DFT results

TaMoC2 [R-3m] was studied in PET-OMat-S (machine-learned potential), where its ΔE_f equals -0.26 eV per atom.